MACE-MPA-0 (machine-learned potential) run on Ta₂Mo₂CN (space group I-4m2) finished: bulk modulus B = 223 GPa